Computed values

According to PBEsol + Boltzmann transport with a constant mean free path, LaAlSi2 (P-3m1, No. 164) (r2SCAN structure) (remark: the same calculation in r2SCAN missed its lab check; so anisotropic that a polycrystal's value can lie far from the mean) has an apparent carrier density from the size of the mean Hall coefficient at 295 K of 0.543 ×10²² cm⁻³ and a Hall mobility at 295 K per nm of mean free path of 4.83 cm²/(V s). At the r2SCAN + Boltzmann transport with a constant mean free path level, HfPtGa (P-62c, No. 190) (r2SCAN structure) (remark: this method missed its lab check; so anisotropic that a polycrystal's value can lie far from the mean) shows an apparent carrier density from the size of the mean Hall coefficient at 295 K of 1.05 ×10²² cm⁻³ and a Hall mobility at 295 K per nm of mean free path of 1.51 cm²/(V s). At the LAK + Boltzmann transport with a constant mean free path level, ZrNiH3 (Cmcm, No. 63) (r2SCAN structure, axes a < c < b) (remark: the same calculation in r2SCAN missed its lab check) shows an apparent carrier density from the size of the mean Hall coefficient at 295 K of 6.83 ×10²² cm⁻³ and a Hall mobility at 295 K per nm of mean free path of 0.640 cm²/(V s). According to r2SCAN + spin-orbit coupling + Boltzmann transport with a constant mean free path, ScPtSi (Pnma, No. 62) (r2SCAN structure, axes b < a < c) (remark: the same calculation in r2SCAN missed its lab check; so anisotropic that a polycrystal's value can lie far from the mean) has an apparent carrier density from the size of the mean Hall coefficient at 295 K of 1.77 ×10²² cm⁻³ and a Hall mobility at 295 K per nm of mean free path of 1.85 cm²/(V s). According to r2SCAN + Boltzmann transport with a constant mean free path, L12 LuGa3 (r2SCAN structure) (remark: this method missed its lab check) has an apparent carrier density from the size of the mean Hall coefficient at 295 K of 18.9 ×10²² cm⁻³ and a Hall mobility at 295 K per nm of mean free path of 0.362 cm²/(V s). At the HSE06 + Boltzmann transport with a constant mean free path level, ZrCo3B2 (R-3m, No. 166) (r2SCAN structure) (remark: the same calculation in r2SCAN missed its lab check; so anisotropic that a polycrystal's value can lie far from the mean) shows an apparent carrier density from the size of the mean Hall coefficient at 295 K of 3.18 ×10²² cm⁻³ and a Hall mobility at 295 K per nm of mean free path of 1.12 cm²/(V s). At the r2SCAN + Boltzmann transport with a constant mean free path level, La2Ru3Ge5 (Ibam, No. 72) (r2SCAN structure, axes c < a < b) (remark: this method missed its lab check; the bands' parts of the mean Hall coefficient nearly cancel, so unequal scattering could change even its sign; so anisotropic that a polycrystal's value can lie far from the mean) shows an apparent carrier density from the size of the mean Hall coefficient at 295 K of 0.313 ×10²² cm⁻³ and a Hall mobility at 295 K per nm of mean free path of 2.61 cm²/(V s). According to r2SCAN + spin-orbit coupling + Boltzmann transport with a constant mean free path, Y3Ge4 (Cmcm, No. 63) (r2SCAN structure, axes a < b < c) (remark: the same calculation in r2SCAN missed its lab check) has an apparent carrier density from the size of the mean Hall coefficient at 295 K of 0.906 ×10²² cm⁻³ and a Hall mobility at 295 K per nm of mean free path of 2.35 cm²/(V s). According to r2SCAN + Boltzmann transport with a constant mean free path, Ni2VGa (Fm-3m) (r2SCAN structure) (remark: this method missed its lab check; the lattice has imaginary phonons at 295 K in one or more functionals) has an apparent carrier density from the size of the mean Hall coefficient at 295 K of 2.42 ×10²² cm⁻³ and a Hall mobility at 295 K per nm of mean free path of 2.31 cm²/(V s). According to HSE06 + Boltzmann transport with a constant mean free path, Lu7Te (Cmcm, No. 63) (r2SCAN structure, axes a < b < c) (remark: the same calculation in r2SCAN missed its lab check; a lower, magnetic state may exist; so anisotropic that a polycrystal's value can lie far from the mean) has an apparent carrier density from the size of the mean Hall coefficient at 295 K of 2.10 ×10²² cm⁻³ and a Hall mobility at 295 K per nm of mean free path of 1.10 cm²/(V s). According to r2SCAN + Boltzmann transport with a constant mean free path, Ti3Rh5 (Pbam, No. 55) (r2SCAN structure, axes c < a < b) (remark: this method missed its lab check) has an apparent carrier density from the size of the mean Hall coefficient at 295 K of 1.76 ×10²² cm⁻³ and a Hall mobility at 295 K per nm of mean free path of 1.93 cm²/(V s). At the r2SCAN + spin-orbit coupling + Boltzmann transport with a constant mean free path level, LaRh2B2C (I4/mmm, No. 139) (r2SCAN structure) (remark: the same calculation in r2SCAN missed its lab check) shows an apparent carrier density from the size of the mean Hall coefficient at 295 K of 2.89 ×10²² cm⁻³ and a Hall mobility at 295 K per nm of mean free path of 1.47 cm²/(V s).